DFT results

According to r2SCAN meta-GGA, Ca1 F4 Tl2 in I4/mmm, #139 (remark: without LO-TO splitting) has a highest-frequency Γ mode without LO–TO splitting of 438 cm-1.
At the r2SCAN meta-GGA level, Ge1 O6 Ti2 in P3̄1m, #162 shows a mean atomic volume of 9.7 Å^3/atom.